tetragonal Sr2TiSnO6 [P4/mmm] was studied in MACE-MPA-0 (machine-learned potential), where its Hill shear modulus equals 94.28 GPa, its aggregate Young's modulus Y (VRH) equals 235.1 GPa, its elastic constant C11 equals 286.2 GPa, its elastic constant C12 equals 86.16 GPa, its elastic constant C13 equals 87.33 GPa and its elastic constant C33 equals 300.6 GPa.
trigonal Mg3Zn3SSe5 [P3m1] was studied in PET-OMAD-S (machine-learned potential), where its Hill shear modulus equals 17.89 GPa, its aggregate Young's modulus Y (VRH) equals 48.31 GPa, its elastic constant C11 equals 79.59 GPa, its elastic constant C12 equals 41.77 GPa, its elastic constant C13 equals 35.49 GPa and its elastic constant C33 equals 99.62 GPa.